First-principles data

[rev-vdW-DF2] transition state for H penetration into the Mo(110) surface, H overlayer of areal density 10.7 nm⁻² (6 atoms per cell), most weakly held atom between its optimal sites on the surface and no more than 2.15 Å beneath it, remainder left adsorbed (remark: the saddle leads to a state with another adatom moved): lattice distortion energy of the host per cell, induced by all H atoms together = 0.42 eV